{"formula": "orthorhombic (Pca2_1) Hf₀.₅Zr₀.₅O₂(001) ferroelectric capacitor with Mo(110) electrodes at zero bias", "case": "8 cation planes thick, ordered alloy, bcc Mo strained to fit the film, abrupt single-domain model, polarization counted from cubic fluorite, with Ti in place of all the outermost cations at its top interface, polarized away from the top interface, at the interface that the polarization points toward", "xc": "r2SCAN+rVV10", "remark": "not checked against measurements", "areal density of contacts from the film's O to the electrode's Mo [per nm²]": 11.4, "shortest length of contacts from the film's O to the electrode's Mo [Å]": 2.12, "mean length of contacts from the film's O to the electrode's Mo [Å]": 2.18, "areal density of contacts from the film's Hf to the electrode's Mo [per nm²]": 13.9, "shortest length of contacts from the film's Hf to the electrode's Mo [Å]": 2.80, "mean length of contacts from the film's Hf to the electrode's Mo [Å]": 3.26}